DFT results

Task: estimate the r2SCAN meta-GGA result for Sc₈SiTe₄Se₃ in R3̄m, rhombohedral.
Answer: ε_2 at 3 eV excluding the intraband (Drude) term 5.6 and ε_2 at 5 eV excluding the intraband (Drude) term 8.1

Task: estimate the r2SCAN meta-GGA result for MgRh3B in P63/mmc.
Answer: ε_2 at 3 eV excluding the intraband (Drude) term 11 and ε_2 at 5 eV excluding the intraband (Drude) term 6.0